First-principles data

* Cd₂GeAs₄ (Pnma, no. 62), Pb(Cd), 1 out of 8: HSE06 (remark: doubtful: it includes the strain energy of another functional's geometry) ΔE_sub 0.9 eV
* NbWMo₂ (Fm3̄m, no. 225), Mo(W) (q = 0), 32-atom simulation cell: r2SCAN average outward breathing displacement of the defect's nearest neighbours -0.001 Å, largest host-atom relaxation distance 0.002 Å
* NbRhCoGa (F-43m): PBEsol enthalpy of formation -0.4 eV/atom
* TlCdCl₃ (Imma, no. 74), Br(Cl) (site 2 of 2), 1 out of 18: TM calculated widest DOS gap near the Fermi level EF 2.449 eV, calculated energy gap between occupied and unoccupied states 2.449 eV
* TaMoC₂ (P6̄, no. 174), Vac(Ta) (q = 0) (site 2 of 3), 36-atom simulation cell: PBEsol density of states within about 0.4 eV of the Fermi energy 0.390 states/eV per atom
* TaNbRu₄Co₂ (P4/mmm, no. 123), Ta(Nb) (q = 0), 32-atom simulation cell: HISS density of states within about 0.4 eV of the Fermi energy 0.671 states/eV per atom
* Co₃Si (P6₃/mmc, no. 194), Mg(Si), 1 out of 6: HISS (remark: doubtful: the cells may be in different spin or electronic states, so their differences needn't come from the stated change) density of states within about 0.4 eV of the Fermi energy 0.194 states/eV per atom
* SnPtGe (F4̄3m, no. 216), As(Ge), 1 out of 8: HSE06 density of states within about 0.4 eV of the Fermi energy 0.355 states/eV per atom
* Sn₅Ge₉ (Imm2, no. 44): PBEsol density of states within about 0.4 eV of the Fermi energy 0.102 states/eV per atom
* CaPtGe(101̄0) surface (P6̄2m, no. 189), 12.1 Å thick film: rev-vdW-DF2 (remark: doubtful: it includes the strain energy of another functional's geometry) surface energy γ 1.1 J/m²
* PoHgSe₂ (C2/m, no. 12), two-dimensional structure, 1-layer slab: HSE06+D3 ionization potential 5.9 eV
* PtAg5 (P-6m2), Cu substituting for Ag (site 2 of 3), 1 in 20: r2SCAN+SOC (remark: doubtful: it includes the strain energy of another functional's geometry) ΔE_sub 0.4 eV
* K₂CuP (Cmcm, no. 63), Ag(Cu), 1 out of 8: WC (remark: doubtful: it includes the strain energy of another functional's geometry) ΔE_sub -0.1 eV
* TiSn₂O₆ (P4₂/mnm, no. 136), Cl(O) (site 2 of 2), 1 out of 24: PBEsol (remark: doubtful: the moment doesn't fit the electron count, so bands are partly filled on this k-mesh) calculated widest DOS gap near the Fermi level EF 1.828 eV, calculated energy gap between occupied and unoccupied states 0.000 eV
* ZrS₂Br₂ (P1̄, no. 2), two-dimensional structure, 1-layer slab: HSE06+D3(BJ) (remark: doubtful: it includes the strain energy of another functional's geometry) enthalpy of formation -1.4 eV/atom
* K2CeAg2S4 (C2/m): PBEsol mean atomic volume 24 A^3/atom